formula & symmetry & case & theory & remark & hole conductivity effective mass (directional harmonic mean) [m_e] \\
\hline
orthorhombic LiNaH$_{4}$N$_{2}$ & Fdd2 & - & revPBE+D3(BJ) & - & 1.236 \\
monoclinic Ga$_{3}$In$_{3}$Se$_{2}$Te$_{4}$ & Cm & - & PBE+D3(BJ) & - & 0.302 \\
La2Sc8AlInN12 & C2/m & - & rev-vdW-DF2 & - & 0.475 \\
trigonal ordered GaTe$_{0.5}$Se$_{0.5}$ & P3m1 & two-dimensional crystal, 1-layer slab & revPBE+D3(BJ) & - & 0.198 \\
triclinic Ga$_{4}$In$_{2}$P$_{3}$As$_{3}$ & P1 & - & DFT (PBE) & - & 0.119 \\
Ba3SrZr2Sn2O12 & I4mm & - & r2SCAN meta-GGA & doubtful & 1.431 \\
monoclinic Bi$_{2}$Sb$_{2}$SeTe$_{5}$ & C2/m & - & r²SCAN+rVV10 & doubtful: the gap is so narrow that the bands may be inverted & 0.135 \\
monoclinic Ga$_{2}$InAl$_{3}$P$_{2}$Sb$_{4}$ & C2 & - & DFT (PBEsol) & doubtful: the gap is so narrow that the bands may be inverted & 0.108 \\